Calculated properties

## C6H6 adsorbed on Mo(111), slab area 1.55 × 10⁻¹⁴ cm² per cell
RPBE//rev-vdW-DF2 results
remark: not checked against measurements
integral adsorption energy per adsorbate at 0.6 nm⁻² (negative if bound): -0.41 eV
integral adsorption energy per adsorbate at 1.3 nm⁻² (negative if bound): -0.44 eV
integral adsorption energy per adsorbate at 1.9 nm⁻² (negative if bound): -0.47 eV
integral adsorption energy per adsorbate at 2.6 nm⁻² (negative if bound): -0.01 eV

## adsorbed layer of 1,3-C6H8 on Ru(0001), 1.59 nm² cell, chd: 1,3-cyclohexadiene
r²SCAN+rVV10//rev-vdW-DF2 results
remark: not checked against measurements; at best metastable in rev-vdW-DF2; a forced packing, past saturation
integral adsorption energy per adsorbate at 5.0 nm⁻² (negative if bound): -0.71 eV

## AlCl adsorbed on Rh(111), slab area 1.01 × 10⁻¹⁴ cm² per cell
rev-vdW-DF2 results
remark: not checked against measurements; the surface itself rearranges
integral adsorption energy per adsorbate at 11.9 nm⁻² (negative if bound): -3.08 eV

## CH3 overlayer on tetragonal MoSi2(110) (mixed Mo/Si termination), slab area 1.25 × 10⁻¹⁴ cm² per cell
rev-vdW-DF2 results
remark: not checked against measurements; the surface itself rearranges
integral adsorption energy per adsorbate at 8.8 nm⁻² (negative if bound): -1.90 eV
integral adsorption energy per adsorbate at 9.6 nm⁻² (negative if bound): -1.83 eV
integral adsorption energy per adsorbate at 10.4 nm⁻² (negative if bound): -1.71 eV

## adlayer of iPr-dad on Si-terminated CoSi2(111), 1.49 nm² cell, iPr-dad: 1,4-diisopropyl-1,4-diazabutadiene
optB88-vdW//rev-vdW-DF2 results
remark: not checked against measurements; a forced packing, past saturation
integral adsorption energy per adsorbate at 2.7 nm⁻² (negative if bound): -1.11 eV
integral adsorption energy per adsorbate at 3.4 nm⁻² (negative if bound): 1.13 eV

## C2H4 adsorbed on Ir(211), slab area 1.09 × 10⁻¹⁴ cm² per cell
optB88-vdW//rev-vdW-DF2 results
remark: lies above a mixture of thinner and denser layers in rev-vdW-DF2
integral adsorption energy per adsorbate at 4.6 nm⁻² (negative if bound): -1.58 eV